formula	space group	functional	remark	volume [Å³/atom]
AgCoF4	Cmmm, orthorhombic	PBEsol+U	not the ground state	13.7
Mn4AlZn3	I4/mmm, tetragonal	DFT (PBEsol)	-	12.7